## a-SiO<sub>2</sub> slab with 4.1 surface OH per nm², reaction O-H* + Hf(OtBu)4 → O-Hf(OtBu)3* + tBuOH (Hf(OtBu)4 = tetrakis(tert-butoxo)hafnium) at a full inhibitor layer of butylphosphonic acid (bound by BuPO3H2 + OH* → PC4H10O3* + H2O; 3.4 per nm²), surface cell area 1.45 nm²
r2SCAN+rVV10 results
remark: not checked against measurements; from a constrained structure, not a true saddle; one patch of a glass that a learned potential made; other bonds change too; the slab has a lower form
ΔE<sub>TS</sub> (vs. separated reactants): 5.80 eV

## a-Al<sub>2</sub>O<sub>3</sub> slab with 7.2 surface OH per nm², reaction [CHO2]* + MoO2Cl2 → Cl* + [CHO2]MoO2Cl* at a full inhibitor layer of HCOOH (bound by HCOOH + OH* → CHO2* + H2O; 4.5 per nm²), surface cell area 1.11 nm²
ωB97M-V//r2SCAN+rVV10 results
remark: not checked against measurements; an unconfirmed saddle; one patch of a glass that a learned potential made; the slab has a lower form
ΔE<sub>TS</sub> (vs. separated reactants): 0.31 eV
activation energy E<sub>a</sub> referenced to the adsorbed state: 1.40 eV